DFT results

NaCuH2S2 (space group Pm); SevenNet-l3i5+D3(BJ) (machine-learned potential); atomic volume 15.2 Å3/atom
C4OS5 (space group Pc), at 4 GPa; r2SCAN+D4; hole conductivity effective mass (directional harmonic mean) 1.426 mₑ
copper(II) chloride (CuCl2), free-standing 2D crystal, +1.2% uniaxial strain in its plane, at right angles to a shortest lattice vector; DFT (LDA); total magnetic moment per atom 0.00 μB per atom
Pd6AuAg (space group P4/mmm), on the lattice of Pd6AuCu; DFT (r2SCAN) (remark: doubtful); average DOS within approximately ±0.2 eV of the Fermi level 0.936 states/eV per atom
Ge7C (space group P-43m); DFT (PBEsol); atomic volume 19.8 Å3/atom
Co2AlGa2 (space group P-3m1), on the lattice of Co2AlSi2; MACE-MPA-0 (machine-learned potential); isotropic shear modulus μ (Hill approximation) 76.91 GPa; Young's modulus (Voigt–Reuss–Hill average) 206.9 GPa; elastic tensor component C11 312.6 GPa; elastic tensor component C12 159.9 GPa; elastic tensor component C13 146.0 GPa; elastic tensor component C33 504.7 GPa
calcium peroxide (CaO2) (space group I41/amd); DFT (LDA); calculated E_gap 0.00 eV
CdGeZn2O4 (space group P2/m), on the lattice of CdSnZn2O4; DFT (r2SCAN); 50th-percentile optical transition energy 5.128 eV
NdOI (space group P4/nmm); PBEsol+SOC; maximum local spin moment 2.837 Bohr magnetons; maximum magnitude of the site-projected orbital moment 2.322 Bohr magnetons
MgScZr (space group I4mm); DFT (r2SCAN); cell length a 3.254 angstrom; lattice parameter c 13.28 angstrom; mass density 3.790 g/cm³; mean nearest-neighbor separation 3.150 angstrom
ordered SnSSe0.25Te0.75 (space group P3m1), +1% biaxial strain in the (0001) plane; r2SCAN+D3(BJ); average DOS within approximately ±0.4 eV of the Fermi level 0.220 states/eV per atom; strain energy 1.707 meV/atom; average in-plane stress (σxx + σyy)/2 (tensile > 0) 1.049 GPa
Al3Ga3Sb4As2 (space group P3m1); hybrid DFT (HSE06); calculated Eg^dir 0.429 eV